First-principles data

At the binary-encounter-Bethe (BEB) theory on G0W0 levels//ωB97X-D3(BJ) level, gaseous RuH(PF3)4 (name: hydridotetrakis(trifluorophosphine)ruthenium) (remark: not checked against measurements) shows a total electron-impact ionization cross section at 70 eV of 27.6 Å², a total electron-impact ionization cross section at 100 eV of 29.1 Å², a total electron-impact ionization cross section at 200 eV of 26.0 Å², a total electron-impact ionization cross section at 500 eV of 16.9 Å² and a total electron-impact ionization cross section at 1000 eV of 10.7 Å². According to binary-encounter-Bethe (BEB) theory on G0W0 levels//ωB97X-D3(BJ), gaseous V(O)Et3 (name: triethyloxovanadium) (remark: not checked against measurements) has a total electron-impact ionization cross section at 70 eV of 24.0 Å², a total electron-impact ionization cross section at 100 eV of 23.5 Å², a total electron-impact ionization cross section at 200 eV of 18.9 Å², a total electron-impact ionization cross section at 500 eV of 11.2 Å² and a total electron-impact ionization cross section at 1000 eV of 6.79 Å². At the binary-encounter-Bethe (BEB) theory on G0W0 levels//ωB97X-D3(BJ) level, gaseous ZnCl2(PMe3) (name: dichloro(trimethylphosphine)zinc) (remark: not checked against measurements) shows a total electron-impact ionization cross section at 70 eV of 22.6 Å², a total electron-impact ionization cross section at 100 eV of 21.9 Å², a total electron-impact ionization cross section at 200 eV of 17.5 Å², a total electron-impact ionization cross section at 500 eV of 10.5 Å² and a total electron-impact ionization cross section at 1000 eV of 6.45 Å². At the binary-encounter-Bethe (BEB) theory on G0W0 levels//ωB97X-D3(BJ) level, gaseous CoCl(CO)2 (name: dicarbonylchlorocobalt) (remark: not checked against measurements) shows a total electron-impact ionization cross section at 70 eV of 12.4 Å², a total electron-impact ionization cross section at 100 eV of 12.8 Å², a total electron-impact ionization cross section at 200 eV of 11.2 Å², a total electron-impact ionization cross section at 500 eV of 7.19 Å² and a total electron-impact ionization cross section at 1000 eV of 4.54 Å².